Computed values

## amorphous phase of TiSi<sub>2</sub>O<sub>6</sub>, one Xe atom, lowest-energy interstitial site of one cell, centre 3.02 Å from the nearest pristine host atom, shortest contact with the host Xe···O 3.22 Å, static configuration
r²SCAN+rVV10 results
remark: a learned potential made the glass
net charge on the Xe atom by Bader partitioning: 0.05 e
Δr<sub>max</sub> of the host atoms: 0.20 Å
glass strain energy: 0.06 eV